Computed values

| crystal | space group | case | functional | surface energy σ [J/m2] |
|---|---|---|---|---|
| In2GaAs2Sb | P3m1 | (11-20) surface, 8.6 Å film | PET-OMAD-S (machine-learned potential) | 0.41 |